First-principles data

rev-vdW-DF2 run on the reaction Co(Me-amd)2(g) + 7/4 SiH(CH3)3(g) → Co(s) + 7/4 Si(CH3)3(N(C(CH3)(NCH3))(CH3))(g) + 1/4 N2(g) + CH4(g), Me-amd: N,N'-dimethylacetamidinate (remark: this method missed its lab check, putting depositions too far uphill) finished: ΔE_elec of reaction = -2.77 eV, Gibbs reaction energy at 200 °C, all gases at 1 bar each = -2.65 eV, Gibbs reaction energy at 300 °C, all gases at 1 bar each = -2.64 eV, Gibbs reaction energy at 400 °C, all gases at 1 bar each = -2.64 eV